Simulation summary

DD-PBE0 on HSE06 geometries predicts that substitutional Mn on the Ga site paired with substitutional As on the N site (MnGa–AsN) in wurtzite gallium(III) nitride in P6₃mc, #186 (charge state -1, total spin 5/2, approximate point group C3v) has a net unpaired spin on all arsenic atoms combined of 0.06 electrons, a net unpaired spin on all gallium atoms combined of 0.17 electrons, a net unpaired spin on all manganese atoms combined of 4.41 electrons and a net unpaired spin on all nitrogen atoms combined of 0.36 electrons. PBEsol on HSE06 geometries predicts that the Ga vacancy paired with an As antisite on the Ga site (VGa–AsGa) in zinc-blende gallium(III) arsenide (q = 0, S = 1/2, approximately C1 symmetry) (remark: probably depends on the cell's size) has a net unpaired spin on all arsenic atoms combined of 0.83 electrons and a net unpaired spin on all gallium atoms combined of 0.17 electrons. r²SCAN on HSE06 geometries gives substitutional Cl on the C site paired with substitutional As on the Si site (ClC–AsSi) in 4H-carborundum (4H, charge state +1, spin 1/2, hh configuration on C and Si sites, near-Cs symmetry) a net unpaired spin on all arsenic atoms combined of 0.00 electrons, a net unpaired spin on all carbon atoms combined of 0.26 electrons, a net unpaired spin on all chlorine atoms combined of 0.02 electrons and a net unpaired spin on all silicon atoms combined of 0.71 electrons.